First-principles data

At the rev-vdW-DF2 level, Nb₂MoCo intermetallic (Fm3̄m) shows a calculated band-gap energy of 0.00 eV. According to HSE06 hybrid DFT, a Ba dopant on a La site (Ba(La)) in Mg₂LaNbN₄ (magnesium lanthanum niobium nitride) (Pmn2₁) (1 in 4) has a substitution energy E_sub of 3.69 eV. At the HSE06 hybrid DFT level, a (101̄1)-oriented surface of SrAg₂Te₂ (strontium silver telluride) (P3̄m1) (7.1 Å film) shows a VBM depth below vacuum of 4.92 eV. At the PET-MAD-S 1.6 (machine-learned potential) level, Ru₆Al₄SiGe (C2/m) shows a volume per atom of 13.1 Å3/atom. At the MACE-MPA-0 (machine-learned potential) level, La₄Pd₃Rh intermetallic (Cm) shows a formation energy of -0.83 eV per atom. At the r2SCAN meta-GGA level, a neutral Co vacancy (next to 6 Co and 8 Ga) in RhCo4Ga5 (P4/mmm) (40-atom cell) shows an average displacement of first-nearest-neighbor atoms away from the defect site of -0.018 Å and a maximum change in position of a host atom of 0.042 Å. According to PET-OMat-S (machine-learned potential), Ba₃La₆Co₂Cu intermetallic (P3̄1m) has a formation energy of -0.03 eV per atom. At the HSE06 hybrid DFT level, AgPd5InSb (I4mm) shows a volume per atom of 16.7 Å3/atom. At the r2SCAN meta-GGA level, a (112̄0)-oriented surface of WTi₂VC₄ (tungsten titanium vanadium carbide) (R3m) (7.5 Å film) shows a DOS within ~0.2 eV of EF of 0.372 states/eV per atom. At the DFT (PBEsol) level, the (001) surface of SrZn (Pnma) (15.5 Å film) shows a vacuum work function of 2.78 eV. According to DFT (PBEsol), the (110) surface of TiIrCuAl (F-43m) (6.4 Å film) has a surface energy per unit area of 1.97 J/m^2. According to HSE06 hybrid DFT, BaSrNi₂Zn₂Ge₄ (C222) has a calculated band-gap energy of 0.00 eV. According to r2SCAN+SOC, a B dopant on a C site (B(C)) in CaLa₂CBi (P4/mmm) (25% B) has a DOS within ~0.4 eV of EF of 0.507 states/eV per atom. At the HSE06 hybrid DFT level, a (11-20) film of BaAgSi (about 11 Å thick (on the ordered crystal's own axes), with Cu for the outermost Ag) shows a calculated band-gap energy of 0.00 eV. At the r2SCAN+rVV10 level, In3Ga4P4As3 (R3m) shows a calculated largest spacing between adjacent energy levels near the Fermi level of 0.559 eV and a calculated energy of the lowest unoccupied state relative to the highest occupied state of 0.559 eV. According to PET-OMAD-S (machine-learned potential), Ca₂GaGeAs (P2₁/m) has a G_Hill of 19.04 GPa, a Hill-averaged Young's modulus of 48.30 GPa, a VRH Poisson's ratio of 0.269, a polycrystalline longitudinal elastic wave velocity vl of 3.913 km/s, a S-wave velocity of the polycrystalline material of 2.201 km/s and an elastic Debye temperature θD of 248.9 K.